A sheet of CaMgP2Se6 in R3 (2 layers) was studied in HSE06+D3, where its ionization energy equals 6.87 eV.
A Ga-for-Mo substitution in wolframite-type MgMoO4 (substituted fraction x = 1/4) was studied in r2SCAN+D3(BJ), where its total spin magnetic moment of the cell equals 3 μ_B and its maximum site-projected spin moment equals 0.791 μ_B.
An In-for-Ta substitution in anti-CdI2-type Ta2C (substituted fraction x = 1/18) was studied in DFT-r2SCAN, where its a-axis lattice constant equals 3.118 angstrom, its cell parameter along the c axis equals 4.964 angstrom, its ⟨dNN⟩ (dopant site, 3-fold coordination) equals 2.430 angstrom and its relative variation of the volume per atom equals 0.962 %.
C substituting for N (site 4 of 4) in In5GaN6 in R3 (1 in 12) was studied in rSCAN (remark: doubtful: it includes the strain energy of another functional's geometry), where its ΔE_sub equals 3.23 eV.
monoclinic LaPtGe3 (100) in P2/m (8.5 Å thin film) was studied in HISS, where its vacuum work function equals 4.30 eV.
Cr substituting for Al in Ti3AlC in R-3m (1 in 7) was studied in r2SCAN+rVV10 (remark: doubtful: it includes the strain energy of another functional's geometry), where its ΔE_sub equals 2.24 eV.
Within DFT-r2SCAN, a neutral Sc-site vacancy (site 2 of 3) in orthorhombic Sc5InN6 in Pmmm (48-site supercell) (remark: doubtful: the moment doesn't fit the electron count, so bands are partly filled on this k-mesh) is found to have a total spin magnetic moment of the cell of 2.342 μ_B and a maximum site-projected spin moment of 0.291 μ_B.
A neutral Hf-site vacancy (6-fold site) in hexagonal Hf3SnN2 in P63/mmc (36-site supercell) was studied in DFT-r2SCAN, where its N(E) within ~0.4 eV of EF equals 0.286 states/eV per atom.
Within DFT-HSE06, a thin film exposing the (010) face of WPt2 (roughly 8 Å in thickness, outermost Pt sites occupied by Ir) is found to have a calculated energy band gap of 0.00 eV.
Within DFT-PBEsol, an Ag-for-Pd substitution (site 1 of 3) in tetragonal La2Pd4Ge3Si in P-4m2 (substituted fraction x = 1/16) is found to have a ΔE_sub of 0.94 eV.
rhombohedral WPt5 (10-10) in R32 (4.2 Å thin film) was studied in DFT-PBEsol, where its surface energy σ equals 2.41 J/m^2.
Within DFT-r2SCAN, P substituting for Ge (site 3 of 3) in Ge5Si3 in P-4m2 (1 in 20) is found to have an a-axis lattice constant of 3.960 angstrom, a cell parameter along the c axis of 11.01 angstrom, a ⟨dNN⟩ (dopant site, 4-fold coordination) of 2.406 angstrom and a relative variation of the volume per atom of -0.655 %.